Calculated properties

At the HSE06 level, In2CdCu2Se5(010) surface (space group Cm, #8) (4.1 Å thin film) (remark: doubtful: it includes the strain energy of another functional's geometry) shows an E_surf of 0.28 J m⁻².

According to r²SCAN, Pt4La4Sr(100) surface (space group I4/m, #87) (19.1 Å thin film) has a vacuum work function of 2.91 eV.

At the r²SCAN level, AlCsTe2(100) surface (space group I4/mcm, #140) (13.4 Å thin film) shows an electron affinity χ of 2.83 eV.

At the MS1 level, chalcopyrite ZnSiAs2 shows a calculated band-gap energy of 1.49 eV. Experimentally, ZnSiAs2 (I-42d) has a band gap of 1.7 eV (chalcopyrite, 300 K, direct).

At the r2SCAN+SOC level, BaPt2Zn2 (space group I4/mmm) shows a formation energy of -0.66 eV atom⁻¹.

At the HSEsol level, Ru4CoAu4 (space group I4/mmm) (remark: doubtful) shows a volume per atom of 14.9 A^3/atom.

At the r²SCAN level, Ti-site Sb (Sb_Ti) in ZrGa2-type Al2Ti (site fraction 1/12) shows a density of states within about 0.4 eV of the Fermi energy of 0.465 states/eV per atom.

According to PBEsol, Zr2VN3 (space group Immm) has a volume per atom of 10.9 A^3/atom.

At the r²SCAN level, Pb-site Bi (Bi_Pb) in TiPbLa2O6 (space group R3, #146) (site fraction 1/4) shows a total magnetization of the cell of 1 Bohr magnetons and a maximum local spin moment of 0.167 Bohr magnetons.

At the r²SCAN level, a 2D sheet of CoSbS3 (space group C2/m, #12) (2-layer-thick film) shows an electron affinity χ of 5.15 eV.

At the MACE-MPA-0 (machine-learned potential) level, Zn3Ni2Pd2 (space group R-3m, #166) shows a volume per atom of 13.4 A^3/atom.

According to PBEsol, InTlNi6Y4Ge8 (space group I-42m, #121) has a density of states within about 0.4 eV of the Fermi energy of 0.378 states/eV per atom, a maximum zone-centre vibrational frequency of the computational cell of 306.7 cm⁻¹ and a ΔE_mix vs. P-4m2 Y2Ni3TlGe4 and P-4m2 Y2Ni3InGe4 of 0.226 meV per atom.

At the HSE12 level, InTi4MgN2 (space group P-6m2, #187) shows a density of states within about 0.4 eV of the Fermi energy of 0.346 states/eV per atom.

According to PBEsol, Co3Fe(11-20) surface (space group R-3m, #166) (6.2 Å thin film) has a vacuum work function of 4.45 eV.

At the PBEsol level, NiPdPt2Sn2 (space group Pm) shows a density of states within about 0.4 eV of the Fermi energy of 0.404 states/eV per atom.

According to r2SCAN+SOC, Ga2In3Ba3 (space group P63/mmc, #194) has a density of states within about 0.4 eV of the Fermi energy of 0.475 states/eV per atom.